Calculated properties

Compound  Space group  System  Theory  Conduction-band deformation potential [eV]
CdAlBiTe  R3m  temperature: 600, bands: hse06, carriers: electrons, doping: 19  strained cells' levels (r2SCAN, without spin-orbit coupling)  6.2